DFT results

* orthorhombic Sr₂AgF₆ (No. 64): r2SCAN upper limit of the phonon spectrum 481 cm^-1, highest longitudinal-optic mode frequency at the Brillouin zone centre 477 cm^-1, first moment of the normalized phonon density of states 218 cm^-1, Debye temperature from the first moment of the phonon density of states 418 K, width of the largest phonon bandgap 33 cm^-1, zero-point energy 40.5 meV per atom
* h-YMnO₃ (No. 185): r2SCAN+U upper limit of the phonon spectrum 759 cm^-1, first moment of the normalized phonon density of states 347 cm^-1, Debye temperature from the first moment of the phonon density of states 666 K, width of the largest phonon bandgap 18 cm^-1, zero-point energy 64.5 meV per atom, specific heat at constant volume at 298 K 0.507 J/(g K)
* monoclinic C₇H₆FNO₄ (No. 15): r2SCAN+rVV10 upper limit of the phonon spectrum 3213 cm^-1, highest longitudinal-optic mode frequency at the Brillouin zone centre 3213 cm^-1, first moment of the normalized phonon density of states 1023 cm^-1, Debye temperature from the first moment of the phonon density of states 1963 K, width of the largest phonon bandgap 757 cm^-1, zero-point energy 190.3 meV per atom
* tetragonal InSn₂Se₄ (No. 122): r2SCAN+rVV10 upper limit of the phonon spectrum 205 cm^-1, first moment of the normalized phonon density of states 108 cm^-1, Debye temperature from the first moment of the phonon density of states 207 K, width of the largest phonon bandgap 19 cm^-1, zero-point energy 20.1 meV per atom, specific heat at constant volume at 298 K 0.254 J/(g K)
* orthorhombic SrMgPt (No. 62): r2SCAN upper limit of the phonon spectrum 251 cm^-1, first moment of the normalized phonon density of states 132 cm^-1, Debye temperature from the first moment of the phonon density of states 253 K, width of the largest phonon bandgap 45 cm^-1, zero-point energy 24.6 meV per atom, specific heat at constant volume at 298 K 0.234 J/(g K)
* orthorhombic LaBO₃ (No. 62): r2SCAN upper limit of the phonon spectrum 1389 cm^-1, highest longitudinal-optic mode frequency at the Brillouin zone centre 1389 cm^-1, first moment of the normalized phonon density of states 485 cm^-1, Debye temperature from the first moment of the phonon density of states 931 K, width of the largest phonon bandgap 294 cm^-1, zero-point energy 90.2 meV per atom
* monoclinic MgWO₄ (No. 15): r2SCAN+rVV10 upper limit of the phonon spectrum 960 cm^-1, highest longitudinal-optic mode frequency at the Brillouin zone centre 960 cm^-1, first moment of the normalized phonon density of states 409 cm^-1, Debye temperature from the first moment of the phonon density of states 785 K, width of the largest phonon bandgap 89 cm^-1, zero-point energy 76.1 meV per atom
* orthorhombic Li₅CrBr₈ (No. 65): r2SCAN+U upper limit of the phonon spectrum 338 cm^-1, first moment of the normalized phonon density of states 153 cm^-1, Debye temperature from the first moment of the phonon density of states 293 K, width of the largest phonon bandgap 23 cm^-1, zero-point energy 28.4 meV per atom, specific heat at constant volume at 298 K 0.455 J/(g K)